Compound  System  Theory  Remark  Reaction energy for infinitely separated reactants and products [eV]
an In dangling bond (backed by two P and one O) near the interface of Al2O3 on In-terminated InP(001)  0.5 Å into the InP from interface 1, the upper cation-terminated (001) face of InP against Al2O3, total charge 0, reaction: In• + H2 → In-H + H  HISS  one path at one site in one model; not checked against measurements  1.67